DFT results

β-Al<sub>0.25</sub>In<sub>0.25</sub>Ga<sub>1.5</sub>O<sub>3</sub>/β-Al<sub>0.5</sub>In<sub>0.25</sub>Ga<sub>1.25</sub>O<sub>3</sub> grown on β-Al<sub>0.5</sub>In<sub>0.25</sub>Ga<sub>1.25</sub>O<sub>3</sub>(010) | a dielectric-dependent hybrid with spin–orbit coupling | electron barrier from the first layer into the second 0.234 eV | computed first layer's gap 4.974 eV | computed second layer's gap 5.135 eV
AlAs0.625P0.375/GaAs0.3125P0.6875 on AlAs0.625P0.375(001) | HSE06 with spin–orbit coupling | electron barrier from the first layer into the second 0.307 eV | hole barrier from the first layer into the second -0.500 eV | computed first layer's gap 2.026 eV | computed second layer's gap 1.834 eV